| compound | space group | system | functional | remark | energy of formation [eV] |
|---|---|---|---|---|---|
| Sc4CSe3 | Cmmm | neutral Vac_C, 32-atom supercell, referenced to the pure elements | r2SCAN | - | 2.3 |
| RhPd2In4 | I4/mmm | neutral In_Rh, 28-atom supercell, referenced to the pure elements | HSE06 | doubtful: it includes the strain energy of another functional's geometry | 2.4 |
| Ti4MoC4N | R-3m | neutral H interstitial, 40-atom cell, from the pure elements | HSE06 | doubtful: it includes the strain energy of another functional's geometry | 1.1 |
| CoCN2 | P63/mmc | neutral Vac_N, 32-atom supercell, referenced to the pure elements | SevenNet-l3i5 (machine-learned potential) | - | 1.4 |
| NaAuPbSe2 | P-1 | neutral Au_i, 30-atom supercell, referenced to the pure elements | HSE06 | doubtful: it includes the strain energy of another functional's geometry | 1.7 |
| GaAl3As2P2 | Pm | neutral Vac_As (next to 4 Al), 32-atom supercell, referenced to the pure elements | PET-OMat-S (machine-learned potential) | - | 3.6 |
| HfZr3N2 | P-3m1 | neutral Zr interstitial, 36-atom cell, from the pure elements | HSE06 | doubtful: it includes the strain energy of another functional's geometry | 6.0 |
| Sn4GeSe10 | P-3m1 | neutral Vac_Se (site 5 of 5), 45-atom supercell, referenced to the pure elements | MACE-MPA-0+D3(BJ) (machine-learned potential) | - | 1.3 |